| Compound | Symmetry | Case | Theory | Remark | Isotropic component of the aluminum-27 hyperfine interaction [MHz] | ²⁷Al dipolar hyperfine coupling b (A_∥ = a_iso + 2b) [MHz] |
|---|---|---|---|---|---|---|
| α-Al2O3 | R-3c | Ga-Ga pair (Ga_Al–Ga_Al), charge +1, spin 1/2, about C1 symmetry, nucleus: Al with 6 O at 1.85 to 1.97 Å, 3.31 Å from the atom with the most spin | DD-PBE0 on HSE06 geometries | the isotropic part lacks core polarization | -7.21 | 0.52 |